Calculated properties

* Ga2O3 in the amorphous state, H atom (neighbours Ga at 1.58 Å (which has 3 O); nearest O at 2.55 and 2.56 Å) at an O vacancy holding one H (charge +1; as H on metal; the missing O was bonded to 3 Ga; nearest metals Ga at 1.9 Å, Ga at 2.2 Å, Ga at 2.6 Å, Ga at 2.7 Å and Ga at 2.9 Å): HSE06 on r²SCAN geometries (remark: such values missed their lab check, which had only other elements; a learned potential made the glass) quadrupole coupling C_Q of ²H 0.071 MHz, field-gradient asymmetry η 0.01
* amorphous indium gallium oxide with an atomic In:Ga ratio of 1:1, H atom (neighbours Ga at 1.61 Å (which has 3 O), In at 2.26 Å (5 O); nearest O at 2.65 and 2.67 Å) at an O vacancy holding one H (charge +1; as H on metal; the missing O was bonded to 3 In and 1 Ga; nearest metals Ga at 1.9 Å, In at 2.3 Å, In at 2.6 Å, In at 2.7 Å and Ga at 3.6 Å): HSE06 on r²SCAN geometries (remark: such values missed their lab check, which had only other elements; a learned potential made the glass) quadrupole coupling C_Q of ²H 0.068 MHz, field-gradient asymmetry η 0.17
* In2O3 in the amorphous state, H atom (of a hydroxyl; nearest O at 0.988 and 1.75 Å; its O has In at 2.21 Å (which has 5 O), In at 2.30 Å (5 O), In at 2.37 Å (6 O)) at interstitial H (charge -1; as a hydroxyl; nearest metals In at 2.3 Å, In at 2.6 Å, In at 2.7 Å, In at 2.9 Å and In at 3.0 Å): r2SCAN (remark: such values missed their lab check, which had only other elements; a learned potential made the glass; metals trap two of the electrons, and in HSE06 such forms are almost never as stable as charge +1; includes a lasting rearrangement of the glass) quadrupole coupling C_Q of ²H 0.219 MHz, field-gradient asymmetry η 0.07
* a-InGaZnO (In:Ga:Zn = 1:2:1), H atom (neighbours Ga at 1.61 Å (which has 3 O), In at 2.00 Å (5 O); nearest O at 2.59 and 2.68 Å) at an O vacancy holding one H (charge +1; as H on metal; the missing O was bonded to 1 In and 2 Ga; nearest metals Ga at 1.9 Å, In at 2.1 Å, Ga at 2.4 Å, Zn at 2.8 Å and In at 3.6 Å): LAK on r²SCAN geometries (remark: such values missed their lab check, which had only other elements; a learned potential made the glass) quadrupole coupling C_Q of ²H 0.078 MHz, field-gradient asymmetry η 0.32